* Bi2Ac3 (R-3m, No. 166), (01-15) slab: optB86b-vdW surface energy 0.6 J/m2
* Ta3HfSi2 (Cmmm, No. 65), (1 1 1) slab: r2SCAN meta-GGA surface energy 2.6 J/m2
* AlW2ScB4 (P63/mmc, No. 194), (10-16) slab: r2SCAN meta-GGA surface energy 2.5 J/m2
* CdMg2S3 (I4/mmm, No. 139), (1 1 0) slab: r2SCAN meta-GGA surface energy 0.4 J/m2